- substitutional Na on the Ta site in amorphous Ta50Si20N30, sample mean, one value per site: r²SCAN (remark: not checked against measurements; a learned potential made the glass; only 2 sites gave a value; sites were chosen for an easy hop of the host's atom) E_bind to an adjacent Ta vacancy (> 0 for attraction) 0.37 eV
- P on Ta's site in amorphous Ta50C25N25, mean over sites: RPBE on r2SCAN geometries (remark: not checked against measurements; a learned potential made the glass; some hops differ from the host atom's; only 2 sites gave a value; sites were chosen for an easy hop of the host's atom) E_bind to an adjacent Ta vacancy (> 0 for attraction) -0.26 eV, ΔE_a vs Ta self-diffusion, vacancy hop (barrier difference − binding) 0.15 eV